MgCd2STeSe (C2/c) was studied in DFT (LDA), where its cell volume per atom equals 22.1 Å³/atom.